According to PBEsol, Ni₂Ge₃Si in Aem2, orthorhombic has a mean atomic volume of 14 Å^3/atom. At the r²SCAN0 level, Al₂SiO₅ in Pnnm, orthorhombic shows a calculated energy gap of 7.9 eV. As measured, Al2SiO5 (Pnnm) has a band gap of 9.2 eV (andalusite, 300 K, normal-incidence specular reflectance).